DFT results

| Compound | Space group | Method | Result |
|---|---|---|---|
| LaRh2GaSi | P4/nmm | DFT (r2SCAN) | magnitude of CQ(Ga) 15.8 MHz; position of the highest-frequency peak in the gallium NQR spectrum 7.91 MHz; silicon electric field gradient (Vzz) -1.84 ×10²¹ V/m²; silicon electric field gradient (EFG) asymmetry parameter 0.00 |
| NbZnGaAl | I-4m2 | DFT (r2SCAN) | magnitude of CQ(Zn) 6.73 MHz; position of the highest-frequency peak in the zinc NQR spectrum 2.02 MHz; gallium electric field gradient (Vzz) 12.6 ×10²¹ V/m²; gallium electric field gradient (EFG) asymmetry parameter 0.00; magnitude of CQ(Ga) 52.1 MHz; position of the highest-frequency peak in the gallium NQR spectrum 26.1 MHz |
| La4Sb2AsN2 | C2/m | r²SCAN+rVV10 | magnitude of CQ(As) 38.7 MHz; position of the highest-frequency peak in the arsenic NQR spectrum 21.3 MHz; nitrogen electric field gradient (Vzz) -1.18 ×10²¹ V/m²; nitrogen electric field gradient (EFG) asymmetry parameter 0.29; magnitude of CQ(N) 0.582 MHz; position of the highest-frequency peak in the nitrogen NQR spectrum 0.479 MHz |
| Ba2CrNbO6 | P6_3/mmc | r²SCAN+U | magnitude of CQ(Nb) 11.8 MHz; position of the highest-frequency peak in the niobium NQR spectrum 1.96 MHz |
| strontium tetrafluoroborate (Sr(BF4)2) | C2/m | DFT (r2SCAN) | magnitude of CQ(B) 0.081 MHz; position of the highest-frequency peak in the boron NQR spectrum 0.041 MHz |
| Cs2HF | R-3m | r²SCAN+rVV10 | magnitude of CQ(H) 0.0009 MHz; position of the highest-frequency peak in the hydrogen NQR spectrum 0.0007 MHz; fluorine electric field gradient (Vzz) -0.029 ×10²¹ V/m²; fluorine electric field gradient (EFG) asymmetry parameter 0.00 |
| LaMgAuZn2 | Imm2 | DFT (r2SCAN) | magnitude of CQ(Mg) 5.73 MHz; position of the highest-frequency peak in the magnesium NQR spectrum 1.70 MHz |
| Zr6Ga2Al | P-62m | DFT (r2SCAN) | magnitude of CQ(Al) 0.218 MHz; position of the highest-frequency peak in the aluminum NQR spectrum 0.062 MHz |
| La2Zn2N3 | C2/m | DFT (r2SCAN) | magnitude of CQ(Zn) 13.6 MHz; position of the highest-frequency peak in the zinc NQR spectrum 4.08 MHz |
| NdPdScTe3 | P2_1/m | r²SCAN+rVV10 | magnitude of CQ(Sc) 3.41 MHz; position of the highest-frequency peak in the scandium NQR spectrum 0.663 MHz |
| RbKNbCl6 | P-31c | r²SCAN+rVV10 | magnitude of CQ(K) 1.60 MHz; position of the highest-frequency peak in the potassium NQR spectrum 0.799 MHz; niobium electric field gradient (Vzz) 14.6 ×10²¹ V/m²; niobium electric field gradient (EFG) asymmetry parameter 0.06; magnitude of CQ(Nb) 113 MHz; position of the highest-frequency peak in the niobium NQR spectrum 18.9 MHz |
| Hf3NiIr2ZnAl2 | Amm2 | DFT (r2SCAN) | magnitude of CQ(Zn) 7.00 MHz; position of the highest-frequency peak in the zinc NQR spectrum 2.10 MHz; aluminum electric field gradient (Vzz) 0.88 ×10²¹ V/m²; aluminum electric field gradient (EFG) asymmetry parameter 0.47; magnitude of CQ(Al) 3.11 MHz; position of the highest-frequency peak in the aluminum NQR spectrum 0.898 MHz |
| Ca2Ni2Sn3 | C2/m | DFT (r2SCAN) | magnitude of CQ(Ni) 12.6 MHz; position of the highest-frequency peak in the nickel NQR spectrum 7.26 MHz |
| K2Li2PuO4 | C2/m | r²SCAN+U | magnitude of CQ(Li) 0.090 MHz; position of the highest-frequency peak in the lithium NQR spectrum 0.045 MHz |
| Hf2Ru5GeB2 | P4/mbm | DFT (r2SCAN) | magnitude of CQ(Ge) 32.4 MHz; position of the highest-frequency peak in the germanium NQR spectrum 5.39 MHz; boron electric field gradient (Vzz) 0.11 ×10²¹ V/m²; boron electric field gradient (EFG) asymmetry parameter 0.52; magnitude of CQ(B) 0.105 MHz; position of the highest-frequency peak in the boron NQR spectrum 0.055 MHz |
| CaMo6Se8 | R-3 | DFT (r2SCAN) | magnitude of CQ(Mo) 1.58 MHz; position of the highest-frequency peak in the molybdenum NQR spectrum 0.438 MHz |
| Ca2Ag3ZnAl4 | P-4m2 | DFT (r2SCAN) | magnitude of CQ(Zn) 3.48 MHz; position of the highest-frequency peak in the zinc NQR spectrum 1.04 MHz |
| ThNiCd | Cmcm | DFT (r2SCAN) | magnitude of CQ(Ni) 27.0 MHz; position of the highest-frequency peak in the nickel NQR spectrum 13.8 MHz; cadmium electric field gradient (Vzz) -9.41 ×10²¹ V/m²; cadmium electric field gradient (EFG) asymmetry parameter 0.43 |
| LaRuPd2Al4 | R-3m | DFT (r2SCAN) | magnitude of CQ(Ru) 4.90 MHz; position of the highest-frequency peak in the ruthenium NQR spectrum 1.47 MHz; palladium electric field gradient (Vzz) -1.86 ×10²¹ V/m²; palladium electric field gradient (EFG) asymmetry parameter 0.00; magnitude of CQ(Pd) 29.7 MHz; position of the highest-frequency peak in the palladium NQR spectrum 8.92 MHz |
| Nb3Co3N | Fd-3m | DFT (r2SCAN) | magnitude of CQ(N) 0.278 MHz; position of the highest-frequency peak in the nitrogen NQR spectrum 0.209 MHz |
| gamma-CaCl2·4H2O | - | r²SCAN+rVV10 | magnitude of CQ(Cl) 3.62 MHz; position of the highest-frequency peak in the chlorine NQR spectrum 1.90 MHz |
| RbBiMnTe3 | P2_1/m | r²SCAN+rVV10 | magnitude of CQ(Bi) 66.7 MHz; position of the highest-frequency peak in the bismuth NQR spectrum 11.1 MHz; manganese electric field gradient (Vzz) -1.18 ×10²¹ V/m²; manganese electric field gradient (EFG) asymmetry parameter 0.02; magnitude of CQ(Mn) 9.42 MHz; position of the highest-frequency peak in the manganese NQR spectrum 2.82 MHz |
| LaRu4Ge6 | I-42m | DFT (r2SCAN) | magnitude of CQ(Ru) 57.4 MHz; position of the highest-frequency peak in the ruthenium NQR spectrum 15.5 MHz |
| C8H7Cl2NO | P21/c | r²SCAN+rVV10 | magnitude of CQ(N) 3.75 MHz; position of the highest-frequency peak in the nitrogen NQR spectrum 3.17 MHz |
| LaCrTeO6 | P-31c | r²SCAN+U | magnitude of CQ(Cr) 3.63 MHz; position of the highest-frequency peak in the chromium NQR spectrum 1.81 MHz; tellurium electric field gradient (Vzz) 2.82 ×10²¹ V/m²; tellurium electric field gradient (EFG) asymmetry parameter 0.04; oxygen electric field gradient (Vzz) 9.57 ×10²¹ V/m²; oxygen electric field gradient (EFG) asymmetry parameter 0.57 |
| Ba2PdPtAu6 | C2/m | DFT (r2SCAN) | magnitude of CQ(Pd) 152 MHz; position of the highest-frequency peak in the palladium NQR spectrum 44.0 MHz |
| LiTCB (LiBC4N4) | P-43m | DFT (r2SCAN) | magnitude of CQ(N) 4.12 MHz; position of the highest-frequency peak in the nitrogen NQR spectrum 3.09 MHz |
| C2H8B2F6LiNO | Cmcm | r²SCAN+rVV10 | magnitude of CQ(B) 0.424 MHz; position of the highest-frequency peak in the boron NQR spectrum 0.213 MHz; carbon electric field gradient (Vzz) 3.60 ×10²¹ V/m²; carbon electric field gradient (EFG) asymmetry parameter 0.01; oxygen electric field gradient (Vzz) -13.8 ×10²¹ V/m²; oxygen electric field gradient (EFG) asymmetry parameter 0.86 |
| KNaMgH4 | Cmcm | DFT (r2SCAN) | magnitude of CQ(Na) 0.551 MHz; position of the highest-frequency peak in the sodium NQR spectrum 0.276 MHz; magnesium electric field gradient (Vzz) -0.21 ×10²¹ V/m²; magnesium electric field gradient (EFG) asymmetry parameter 0.12; magnitude of CQ(Mg) 1.01 MHz; position of the highest-frequency peak in the magnesium NQR spectrum 0.301 MHz |
| Ba12In3O4 | Im-3 | r²SCAN+rVV10 | magnitude of CQ(In) 49.5 MHz; position of the highest-frequency peak in the indium NQR spectrum 8.01 MHz; oxygen electric field gradient (Vzz) 0.49 ×10²¹ V/m²; oxygen electric field gradient (EFG) asymmetry parameter 0.00; magnitude of CQ(O) 0.306 MHz; position of the highest-frequency peak in the oxygen NQR spectrum 0.092 MHz |
| C13H11BrF3NO4 | P-1 | r²SCAN+rVV10 | magnitude of CQ(Br) 583 MHz; position of the highest-frequency peak in the bromine NQR spectrum 293 MHz |
| MnCu3Au3 | P6_3/m | DFT (r2SCAN) | magnitude of CQ(Cu) 10.3 MHz; position of the highest-frequency peak in the copper NQR spectrum 5.17 MHz |